DFT results

Neutral $\mathrm{V_{C}}$ in C$_{14}$H$_{8}$Cu$_{2}$N$_{6}$O (space group #15) (site 8f at 0.24 0.24 0.17, C-rich) was studied in r²SCAN+rVV10, where its defect formation enthalpy ΔH$_{f}$ equals 0.47 eV. Within r²SCAN+rVV10, neutral $\mathrm{V_{Sb}}$ in Sb$_{4}$Se$_{3}$S$_{3}$ (space group #11) (site 2e at 0.68 0.25 0.53, Sb-rich) is found to have a defect formation enthalpy ΔH$_{f}$ of 2.23 eV. Within r²SCAN+rVV10, neutral $\mathrm{V_{S}}$ in GaYBa$_{2}$S$_{5}$ (space group #2) (site 2i at -0.01 0.24 0.49, S-rich) is found to have a defect formation enthalpy ΔH$_{f}$ of 2.70 eV. Within r2SCAN, neutral $\mathrm{V_{O}}$ in Nb$_{15}$Ba$_{2}$O$_{32}$ (space group #148) (site 6c at 0 0 0.24, O-rich) is found to have a defect formation enthalpy ΔH$_{f}$ of 5.07 eV. A neutral Mo vacancy in Y2Mo4O15 (space group P21/c) (site 4e at 0.12 0.1 0.16, Mo-rich) was studied in r2SCAN, where its defect formation enthalpy ΔH$_{f}$ equals 11.10 eV. Within r²SCAN+rVV10, a neutral Sb vacancy in BiSb3Te6 (space group R3m) (site 3a at 0 0 0.5, Sb-rich) is found to have a defect formation enthalpy ΔH$_{f}$ of 0.84 eV. Neutral $\mathrm{V_{Sn}}$ in NiAs-type SnCu (Sn-rich) was studied in r2SCAN, where its defect formation enthalpy ΔH$_{f}$ equals 1.55 eV. Within r2SCAN, neutral $\mathrm{V_{Ti}}$ in CuTi$_{5}$Sb$_{3}$ (space group #193) (site 6g at 0.27 0 0.25, Ti-rich) is found to have a defect formation enthalpy ΔH$_{f}$ of 1.39 eV. Within r2SCAN, neutral $\mathrm{V_{Ti}}$ in Cu$_{2}$Ti (space group #63) (Ti-rich) is found to have a defect formation enthalpy ΔH$_{f}$ of 1.88 eV. Within r2SCAN, neutral $\mathrm{V_{Zn}}$ in Zn$_{3}$As$_{2}$O$_{6}$ (zinc orthoarsenite) (space group #55) (site 8i at 0.07 0.22 0.28, Zn-rich) is found to have a defect formation enthalpy ΔH$_{f}$ of 5.48 eV. Within r2SCAN, a neutral Ag vacancy in Ag3Ga2AlSe6 (space group I-4) (site 2c at 0 0.5 0.25, Ag-rich) is found to have a defect formation enthalpy ΔH$_{f}$ of 0.75 eV. Within r2SCAN, neutral $\mathrm{V_{Ni}}$ in Pt$_{3}$Ni (space group #123) (Ni-rich) is found to have a defect formation enthalpy ΔH$_{f}$ of 1.43 eV. Within r2SCAN, neutral $\mathrm{V_{Zn}}$ in Zn$_{11}$Sr (space group #141) (site 4b at 0 0.25 0.38, Zn-rich) is found to have a defect formation enthalpy ΔH$_{f}$ of 0.74 eV. A neutral Pt vacancy in L12 ZrPt3 (space group Pm-3m) (Pt-rich) was studied in r2SCAN, where its defect formation enthalpy ΔH$_{f}$ equals 2.18 eV. Neutral $\mathrm{Vac_{Sr}}$ in V$_{13}$SrO$_{18}$ (space group #1) (Sr-rich) was studied in r²SCAN+U, where its defect formation enthalpy ΔH$_{f}$ equals 4.87 eV. Neutral $\mathrm{V_{Na}}$ in Zn$_{2}$Na$_{2}$O$_{3}$ (space group #96) (Na-rich) was studied in r2SCAN, where its defect formation enthalpy ΔH$_{f}$ equals 3.41 eV. Within r2SCAN, neutral $\mathrm{V_{Fe}}$ in RuFeTiGe (space group #216) (Fe-rich) is found to have a defect formation enthalpy ΔH$_{f}$ of 0.03 eV. Neutral $\mathrm{V_{Si}}$ in Fe$_{4}$YSi$_{2}$ (space group #58) (Si-rich) was studied in r2SCAN, where its defect formation enthalpy ΔH$_{f}$ equals 3.11 eV. Within r2SCAN, neutral $\mathrm{V_{Ta}}$ in W$_{7}$Ta (space group #123) (Ta-rich) (remark: ends as W on Ta's site beside a vacancy of W) is found to have a defect formation enthalpy ΔH$_{f}$ of 4.42 eV. Neutral $\mathrm{V_{Al}}$ in Al$_{4}$GeS$_{4}$ (space group #205) (site 8c at 0.22 0.22 0.22, Al-rich) was studied in r2SCAN, where its defect formation enthalpy ΔH$_{f}$ equals 4.07 eV. Neutral $\mathrm{V_{Cl}}$ in In$_{2}$Cs$_{3}$Cl$_{9}$ (space group #167) (site 36f at 0.0 0.17 0.41, Cl-rich) was studied in r²SCAN+rVV10, where its defect formation enthalpy ΔH$_{f}$ equals 3.17 eV. A neutral V vacancy in ZrVGe (space group I4/mmm) (V-rich) was studied in r2SCAN, where its defect formation enthalpy ΔH$_{f}$ equals 2.44 eV. Within r²SCAN+rVV10, neutral $\mathrm{V_{Sb}}$ in Ga$_{7}$InSb$_{8}$ (space group #216) (site 16e at 0.87 0.87 0.87, Sb-rich) is found to have a defect formation enthalpy ΔH$_{f}$ of 2.41 eV. A neutral Cu vacancy in CuGaTeSe (space group Cc) (Cu-rich) was studied in r²SCAN+rVV10, where its defect formation enthalpy ΔH$_{f}$ equals 0.12 eV. Within r2SCAN, neutral $\mathrm{Vac_{V}}$ in rock salt vanadium mononitride (space group #225) (V-rich) is found to have a defect formation enthalpy ΔH$_{f}$ of 1.78 eV. Within r2SCAN, neutral $\mathrm{V_{Cu}}$ in HfCr$_{3}$Cu$_{2}$S$_{8}$ (space group #53) (Cu-rich) is found to have a defect formation enthalpy ΔH$_{f}$ of 1.48 eV. Within r2SCAN, neutral $\mathrm{V_{O}}$ in WSr$_{2}$O$_{5}$ (space group #62) (site 4a at 0 0 0, O-rich) (remark: Another defect let the crystal relax to a form that is 2 meV per atom lower, so the crystal is unstable at 0 K, and these numbers are for the undistorted form) is found to have a defect formation enthalpy ΔH$_{f}$ of 5.49 eV. Neutral $\mathrm{V_{C}}$ in 211 MAX phase AlTi$_{2}$C (C-rich) was studied in r2SCAN, where its defect formation enthalpy ΔH$_{f}$ equals 3.33 eV. Neutral $\mathrm{V_{O}}$ in MnMgLa$_{2}$O$_{6}$ (space group #148) (O-rich) was studied in r²SCAN+U, where its defect formation enthalpy ΔH$_{f}$ equals 4.47 eV. A neutral As vacancy in SrCo2As2 (space group I4/mmm) (As-rich) was studied in r2SCAN, where its defect formation enthalpy ΔH$_{f}$ equals 3.24 eV. Within r2SCAN, neutral $\mathrm{V_{Ba}}$ in BaMo$_{3}$O$_{10}$ (barium trimolybdate) (space group #14) (Ba-rich) is found to have a defect formation enthalpy ΔH$_{f}$ of 10.92 eV. Within r2SCAN, neutral $\mathrm{V_{Ge}}$ in Ge$_{11}$Si$_{18}$As$_{3}$ (space group #1) (site 1a at 0.9 0.32 0.31, Ge-rich) (remark: ends as As on Ge's site beside a vacancy of As) is found to have a defect formation enthalpy ΔH$_{f}$ of -0.66 eV.